orthorhombic ZrTi5BSb2 in No. 38 by vdW-DF-C09 (remark: doubtful: it includes the strain energy of another functional's geometry) => energy of mixing from Ti6BSb2 and Zr6BSb2 in the P-62m structure -9.150 meV/atom